compound; space group; system; theory; remark; result
gaseous Mo(MeCp)2; -; name: bis(methylcyclopentadienyl)molybdenum; B2GP-PLYP-D3(BJ)//ωB97X-D3(BJ); -; vertical ionization energy 5.86 eV
a-ZrO₂; -; reaction Zr-O + NH3 → Zr-NH2 + H-O of one molecule with one Zr-O bond, representative scissile bond of 2.05 Å, attacked Zr center 7-fold coordinated by O, departing O 3-fold by Zr, angled 98° and 140° from that bond; r²SCAN+rVV10; "this method missed its lab check on reaction energies; a learned potential made the glass; other bonds change too; the search is unsure in glasses with a metal; the attacked bond doesn't fully break; includes a lasting rearrangement of the glass"; reaction energy (from the free gas and the empty glass, negative if favourable) 1.83 eV
Al(CH3CH(CH2)CH3)2 adsorbed on Al-terminated θ-CuAl2(001); -; -; rev-vdW-DF2; -; "net Bader charge on the adsorbate 0.26 e; work function change on adsorption (one adsorbate per 1.46 nm²) 0.13 eV; highest harmonic wavenumber of the adsorbate 2986 cm-1"
gas-phase reaction MoO2Br2 + SiH(NH2)3 → MoH(O)(OSi(NH2)3)Br2; -; "second reactant: a molecular model of a hydride on nitride; surface modeled: silicon nitride"; ωB97X-D3(BJ); the new group bends back onto the metal, which a surface may not allow; "Si-H distance (broken bond, in the product) 3.79 Å; Si-H Mayer bond order (broken bond, in the product) 0.00; Mo-H distance (new bond in the product) 1.67 Å; Mo-H Mayer bond order (new bond in the product) 0.91; Si-O distance (new bond in the product) 1.67 Å; Si-O Mayer bond order (new bond in the product) 1.01"
wurtzite AlN doped with 8.33% Sc on the cation sites; -; (0001) growth plane, +1% biaxial strain, disorder represented by a single quasi-random Al₄₄Sc₄N₄₈ supercell; r²SCAN; the same calculation in r2SCAN+rVV10 missed its lab check; electromechanical coupling kt² 11.8 %
amorphous InGaZnO₄; -; "O atom (neighbours Ga at 1.89 Å (which has 5 O), Zn at 2.11 Å (5 O), In at 2.14 Å (5 O), In at 2.29 Å (5 O); 2.58 Å from the defect) at an O vacancy holding one H (charge +1; as H on metal; the missing O was bonded to 3 In and 1 Zn; nearest metals Zn at 1.8 Å, In at 2.2 Å, In at 2.3 Å, In at 2.5 Å and Zn at 3.0 Å)"; LAK on r²SCAN geometries; "such values missed their lab check; a learned potential made the glass"; "quadrupole coupling C_Q of ¹⁷O 3.88 MHz; field-gradient asymmetry η 0.42"
β-silicon nitride; P6₃/m, no. 176; point defect P_{N}, N site in a shell of 3 Si, mean radius 1.74 Å, charge states 0 and -1 with net moments of 0 μB and 1 μB respectively; HISS; "one charge is never the lowest (negative U); such values missed their lab check"; "relaxation energy (charge 0, from the geometry of charge -1) 2.03 eV; Huang Rhys factor (charge 0, from the geometry of charge -1) 36; effective phonon energy (charge 0, along the 0/-1 configuration coordinate) 53 meV; relaxation energy (charge -1, from the geometry of charge 0) 1.00 eV; Huang Rhys factor (charge -1, from the geometry of charge 0) 16; effective phonon energy (charge -1, along the 0/-1 configuration coordinate) 54 meV"
intermediate of the gas-phase reaction Si(OCH3)3(CH2CH2CH3) + Si(NH2)4 → Si(NH2)(OCH3)2(CH2CH2CH3) + Si(NH2)3(OCH3); -; "singlet, with both the old and the new bonds; second reactant: a molecular model of an amino group; surface modeled: silicon nitride"; ωB97X-D3(BJ); -; "Si-O distance (bond that the reaction breaks) 1.88 Å; Si-O Mayer bond order (bond that the reaction breaks) 0.65; Si-N distance (bond that the reaction breaks) 1.87 Å; Si-N Mayer bond order (bond that the reaction breaks) 0.76; Si-N distance (bond that the reaction forms) 1.87 Å; Si-N Mayer bond order (bond that the reaction forms) 0.83"
4H-silicon carbide; -; point defect Sc_{Si}, polytype 4H, cubic (k) Si site, charge state -1, direction-averaged, carrier scattering of phonons omitted; r²SCAN + T-matrix and Boltzmann transport; "this method missed its lab check on dopants that give free carriers; the defect's scattering is probably a little low"; "threshold defect concentration (lowering the lattice thermal conductivity at 300 K by 10%) 4.4e+18 cm⁻³; threshold defect concentration (lowering the lattice thermal conductivity at 300 K by 50%) 9.9e+19 cm⁻³"
the reaction Al(CH3CH(CH2)CH3)3Cl* → Al(CH3CH(CH2)CH3)2Cl* + CH3CH(CH2)CH3* on Al/Co-terminated CoAl(110); -; -; optB88-vdW//rev-vdW-DF2; "the same calculation in rev-vdW-DF2 missed its lab check; an earlier saddle may be higher"; activation barrier from the adsorbed reactant 0.59 eV
silicon; Fd-3m, no. 227; N on an interstitial site at the Shockley partial with a 30° angle between Burgers vector and dislocation line, Burgers vector 1/6⟨112⟩, line along ⟨110⟩, glide plane (111), core structure: glide set, with its core atoms paired along the line, one defect per 15.4 Å of line; r²SCAN; -; "distance from N to its nearest atom (in the bulk, charge 0) 1.72 Å; Löwdin charge of N (in the bulk, charge 0) -0.94 e; Hirshfeld moment of N (in the bulk, charge 0) 0.04 μB; relaxation volume (in the bulk, charge 0) 4.6 Å³"
germanium; Fd-3m, no. 227; Ge PKA, PKA coordinated by 4 Ge, 144-atom supercell, 0 K, recoil direction [-1 -0.48 0.9], 16° from the direction to a bonded neighbor, impact parameter 0.7 Å with the Ge atom 2.4 Å ahead, single trajectory, PKA energy 13.1 eV; r²SCAN molecular dynamics; -; "kinetic energy of the struck atom (at 6.87 fs) 11.82 eV; kinetic energy of the struck atom (at 8.87 fs) 10.81 eV; kinetic energy of the struck atom (at 13.22 fs) 7.61 eV; kinetic energy of the struck atom (at 18.67 fs) 3.39 eV; kinetic energy of the struck atom (at 28.16 fs) 1.64 eV; kinetic energy of the struck atom (at 40.74 fs) 1.60 eV"
interstitial O in amorphous In-Ga oxide (In:Ga = 2:1); -; at a site where it rests at charge 0 as a peroxide ion, with O bonded to Ga at 1.96 Å, Ga at 2.23 Å, and O bonded to Ga at 1.96 Å, In at 2.28 Å; HSE06 (relaxed in HSE06); "a learned potential made the glass; not checked against measurements, and a related check on crystals missed; one site in one model"; effective correlation energy U -0.52 eV
TiAl3; I4/mmm; interstitial C, most stable site, C next to 4 Al and 2 Ti; r²SCAN; -; "vibrational energy ħω of C in the fixed host (lowest of three modes) 53 meV; vibrational energy ħω of C in the fixed host (middle of three modes) 85 meV; vibrational energy ħω of C in the fixed host (highest of three modes) 87 meV"
amorphous phase of In-Ga-Zn-O with 10:1:1 cation stoichiometry; -; "H on metal at an O vacancy holding one H (charge -1; with two electrons trapped on metals)"; HSE06 on r²SCAN geometries; "such values missed their lab check, which had only other elements; a learned potential made the glass; most sites may ionize in a larger cell; some sites include a lasting rearrangement of the glass; most sites are probably less stable than at charge +1"; "size of the quadrupole coupling C_Q of ²H (mean over 9 sites) 0.053 MHz; size of the quadrupole coupling C_Q of ²H (lowest of 9 sites) 0.038 MHz; size of the quadrupole coupling C_Q of ²H (highest of 9 sites) 0.069 MHz; scatter (1σ) of the size of the quadrupole coupling C_Q of ²H (over 9 sites) 0.012 MHz"
Al,F-codoped monoclinic ZrO₂ (P21/c) with Al on 12.5% of cation sites and F on 6.25% of anion sites; -; zero stress, one Zr₂₈Al₄O₆₀F₄ special quasirandom structure (SQS); r²SCAN+rVV10; -; "density 5.549 g/cm³; effective polar phonon frequency 346 cm-1"